DFT results

At the r2SCAN meta-GGA level, tetragonal Rh4TaTi5 (P4/mmm, No. 123) shows a volume per atom of 15 Å³/atom.